Compound & Space group & System & Theory & Mean outward shift of the defect site's first shell of neighbours [Å] & Largest shift of a host atom [Å] \\
\hline
Sc2AuGaTe5 & P3m1 & neutral Te vacancy (site 3 of 5), 36-atom cell & rev-vdW-DF2 & 0.032 & 0.147 \\
YScTa$_{2}$O$_{8}$ & P2 & neutral vacant O site (VO) (next to 1 Sc, 1 Ta and 1 Y), calculated in a cell of 24 atoms & DFT-PBEsol & -0.029 & 0.182 \\